Calculated properties

We ran r2SCAN on Ba2BiVN4 (space group P4mm) (at 16 GPa) and found that its ΔV/V_0 is -12.69 %.

When Ti4NbCo5 (space group P4/mmm) (at 12 GPa) is calculated with PBEsol, the ΔV/V_0 is -5.093 %.

When Ti3Nb4N7 (space group R-3m) (at 3 GPa) is calculated with r2SCAN, the ΔV/V_0 is -0.947 %.

We ran r2SCAN on Sc9Al3N2 (space group P-3m1) (at 12 GPa) and found that its ΔV/V_0 is -10.16 %.

When N (space group P21) (at 4 GPa) is calculated with r²SCAN+D3(BJ), the ΔV/V_0 is -26.86 %.

We ran rVV10 on C12H36Br2P4Tc (space group I-42m) (at 1 GPa) and found that its ΔV/V_0 is -5.996 %.

We ran r2SCAN on PtCuAl6 (space group P4/mmm) (at 3 GPa) and found that its ΔV/V_0 is -2.397 %.

When ZrPd8 (space group I4/mmm) (at 8 GPa) is calculated with r2SCAN, the ΔV/V_0 is -3.871 %.